Calculations on a neutral zirconium monovacancy (V_Zr) in tetragonal InRu3Zr2 (space group No. 123) (24-atom cell, from the pure elements) with DFT-HSE06 (remark: doubtful: it includes the strain energy of another functional's geometry) yield a formation energy of 6.5 eV.

Calculations on a neutral arsenic monovacancy (V_As) (site 2 of 2) in trigonal Al3PAsSb (space group No. 156) (48-atom cell, from the pure elements) with PBEsol+D3(BJ) (remark: doubtful: it includes the strain energy of another functional's geometry) yield a formation energy of 3.5 eV.